compound  space group  system  method  theoretical smallest valence-to-conduction band gap at the same k-point [eV]
Sn<sub>6</sub>SiO<sub>8</sub>  P6<sub>3</sub>mc  +1% uniaxial strain parallel to [0001]  HSE06@PBE  2.574